DFT results

formula & method & remark & n-SBH [eV] & p-SBH [eV] \\
\hline
Cu$_2$O(110) with a LaRh(010) overlayer & r2SCAN+rVV10 with HSE06 band edges & this method failed a lab check: a barrier's change between two metals on one substrate & 0.56 & 1.39 \\